DD-PBE0 on r2SCAN geometries predicts that Na_i in amorphous Ga2O3 (charge +1, Fermi level at mid-gap, mean over cells' lowest sites) (remark: not checked against measurements; a learned potential made the glass) has a solution energy (against a free Na atom) of -4.29 eV.